With WC, we obtain for ordered Mg0.25Hg0.25Zn0.5Te0.25Se0.75 in Cm (remark: doubtful: it includes the strain energy of another functional's geometry) an energy relative to the composition-weighted average of MgHgZn2Se4 and MgHgZn2Te4 in their I-42m forms of 9.612 meV atom⁻¹.